{"compound": "Bi₂S₃", "space_group": "P31c, trigonal", "system": "+1.6% biaxial strain parallel to (0001), zero out-of-plane strain", "method": "GGA-PBEsol", "hole conductivity effective mass (directional harmonic mean) [m_0]": 0.521, "total energy per atom referenced to zero strain [meV atom⁻¹]": 2.367, "mean in-plane stress σ_∥ (positive = tensile) [GPa]": 0.993}